First-principles data

compound; symmetry; system; method; result
rhombohedral BiAlO₃; -; N interstitial; r²SCAN, against HSE06's band edges; "donor ionization energy 2.31 eV; acceptor charge transition level referenced to the VBM 2.03 eV; ionisation energy of the defect's deepest level with respect to the closer band edge 2.03 eV"
Wadsley–Roth Nb₉VO₂₅; -; vanadium-site Zr; r²SCAN, against HSE06's band edges; "donor ionization energy 2.05 eV; acceptor charge transition level referenced to the VBM 1.46 eV; ionisation energy of the defect's deepest level with respect to the closer band edge 1.46 eV"
Zn₃TeS₂; Cc; Zn-site Cr; r²SCAN, against HSE06's band edges; "donor ionization energy 1.91 eV; acceptor charge transition level referenced to the VBM 1.82 eV; ionisation energy of the defect's deepest level with respect to the closer band edge 0.76 eV"
Zn4Se3S; R3m; interstitial Ar; r²SCAN, against HSE06's band edges; "donor ionization energy 2.00 eV; ionisation energy of the defect's deepest level with respect to the closer band edge 0.48 eV"
CdIn4As4Se; R3m; interstitial S; r²SCAN+rVV10, against HSE06's band edges; "donor ionization energy 0.34 eV; ionisation energy of the defect's deepest level with respect to the closer band edge 0.10 eV"
Bi₂₄V₂O₄₁; P222; Bi-site Cd; r²SCAN, against HSE06's band edges; "donor ionization energy 2.18 eV; acceptor charge transition level referenced to the VBM 0.62 eV; ionisation energy of the defect's deepest level with respect to the closer band edge 0.62 eV"
Ag₂AlBS₄; I4̄; C interstitial; r²SCAN, against HSE06's band edges; "donor ionization energy 2.26 eV; acceptor charge transition level referenced to the VBM 1.81 eV; ionisation energy of the defect's deepest level with respect to the closer band edge 1.42 eV"
La₆WO₁₂; R3̄; N interstitial; r²SCAN, against HSE06's band edges; "donor ionization energy 2.75 eV; acceptor charge transition level referenced to the VBM 2.57 eV; ionisation energy of the defect's deepest level with respect to the closer band edge 2.00 eV"
Ag₂Ga₂SeS₃; C2; S-site Sb; r²SCAN, against HSE06's band edges; "donor ionization energy 1.53 eV; acceptor charge transition level referenced to the VBM 1.42 eV; ionisation energy of the defect's deepest level with respect to the closer band edge 0.61 eV"
alacranite (As8S9); P2/c; interstitial S; r²SCAN+rVV10, against HSE06's band edges; "donor ionization energy 2.10 eV; acceptor charge transition level referenced to the VBM 2.08 eV; ionisation energy of the defect's deepest level with respect to the closer band edge 0.32 eV"
monoclinic Y₂MoO₆; -; O interstitial; r²SCAN, against HSE06's band edges; "donor ionization energy 2.66 eV; acceptor charge transition level referenced to the VBM 1.77 eV; ionisation energy of the defect's deepest level with respect to the closer band edge 1.65 eV"
Si₁₉Te₈; R3c; Te-site Sb; r²SCAN, against HSE06's band edges; "donor ionization energy 1.03 eV; ionisation energy of the defect's deepest level with respect to the closer band edge 0.38 eV; acceptor transition level of the dopant relative to the valence-band maximum 0.38 eV"